First-principles data

| Crystal | Case | Functional | Remark | Result |
|---|---|---|---|---|
| bare Mo(110) | reaction Mo(NtBu)2(NMe2)2 → Mo(NtBu)(NMe2)2* + NtBu* (Mo(NtBu)2(NMe2)2 = bis(tert-butylimido)bis(dimethylamido)molybdenum) at a full inhibitor layer of acetylacetone (enol) (bound by Hacac → C5H7O2* + ½ H2; 3.3 per nm²), less one molecule per cell,, 1.54 nm² cell, gas at 10 Pa | transition-state theory on r2SCAN+rVV10 | not checked against measurements; from a constrained structure, not a true saddle; its electronic state is in doubt; with estimated vibrations | log10 of the pre-exponential factor for the reaction from the adsorbed state in s⁻¹ at 250 °C 9.5; decadic logarithm of the rate coefficient in s⁻¹ for reaction out of the adsorbed state at 250 °C -33.5 |
| amorphous HfO₂ surface bearing 6.7 OH groups per nm² | reaction APTES → Si(OEt)2(C3H8N)* + OEt* (with further changes of bonds; APTES = (3-aminopropyl)triethoxysilane), 1.19 nm² cell, gas at 10 Pa | transition-state theory on r2SCAN+rVV10 | this method missed its lab check on sticking probabilities; a lower path may exist; one patch of a glass that a learned potential made | log10 of the pre-exponential factor for the reaction from the adsorbed state in s⁻¹ at 250 °C 10.7; decadic logarithm of the rate coefficient in s⁻¹ for reaction out of the adsorbed state at 250 °C 2.9 |
| a-Si₃N₄ with 4.3 NH₂/nm² and 4.3 NH/nm² | reaction [C2H2N3]* + MoO2Cl2 → Cl* + [C2H2N3]MoO2Cl at a full inhibitor layer of 1,2,4-triazole (bound by triazole + NH2* → C2H2N3* + NH3; 3.4 per nm²), 1.16 nm² cell, gas at 10 Pa | transition-state theory on r2SCAN+rVV10 | not checked against measurements; an unconfirmed saddle; its edge-sharing tetrahedra may be unusually reactive; one patch of a glass that a learned potential made; the slab has a lower form; with estimated vibrations | log10 of the pre-exponential factor for the reaction from the adsorbed state in s⁻¹ at 400 °C 13.2; decadic logarithm of the rate coefficient in s⁻¹ for reaction out of the adsorbed state at 400 °C -1.0 |
| bare Ru(0001) | reaction Ru(chd)(CO)3 → C9H7O3Ru* + H* (by C-H scission; Ru(chd)(CO)3 = tricarbonyl(1,3-cyclohexadiene)ruthenium) at a full inhibitor layer of butanal (bound by butanal → C4H7O* + ½ H2; 3.8 per nm²), 1.57 nm² cell, gas at 10 Pa | transition-state theory on r2SCAN+rVV10 | not checked against measurements; the inhibitors move aside, over an unknown barrier; with estimated vibrations | log10 of the pre-exponential factor for the reaction from the adsorbed state in s⁻¹ at 250 °C 10.2; decadic logarithm of the rate coefficient in s⁻¹ for reaction out of the adsorbed state at 250 °C -0.9 |